Computed values

* NiPd (space group Pm-3m, cubic): LAK magnetic moment 0.58 μB/atom
* MnFe4Pt2Ni3 (space group Pm, monoclinic), +0.5% uniaxial strain along [010]: DFT (PBE) magnetic moment 1.71 μB/atom
* MoWS4 (space group P21/c, monoclinic), at 5 GPa: DFT (PBE) (remark: doubtful) magnetic moment 0.21 μB/atom
* LaFeNi4 (space group P-6m2, hexagonal), -1.2% biaxial strain in the (11-20) plane: DFT-LDA magnetic moment 0.65 μB/atom
* B2 NiMn, +2% biaxial strain in the (001) plane: DFT-LDA magnetic moment 2.17 μB/atom
* Li4Fe3WO8 (space group R-3m, rhombohedral): r2SCAN meta-GGA magnetic moment 0.25 μB/atom
* VAu4 (space group I4/m, tetragonal), -2.4% biaxial strain in the (110) plane: DFT-LDA magnetic moment 0.34 μB/atom [measured: unstrained VAu4 (I4/m): saturation moment per atom = 0.2 μB (0 K, approximate value, ordered alloy)]
* Fe3Co2Pt (space group P-3m1, trigonal): r2SCAN meta-GGA magnetic moment 2.26 μB/atom
* MgZn4CoO6 (space group P3m1, trigonal): RPBE (remark: not the ground state) magnetic moment 0.25 μB/atom
* MnFe4 (space group I4/mmm, tetragonal), +2% biaxial strain in the (001) plane: DFT (PBE) (remark: doubtful) magnetic moment 1.37 μB/atom
* CdI2-type CoBr2, on the lattice of FeBr2: DFT-LDA magnetic moment 1.00 μB/atom
* MnNi3F8 (space group P2/m, monoclinic), -1.6% biaxial strain in the (001) plane: LDA+U magnetic moment 0.25 μB/atom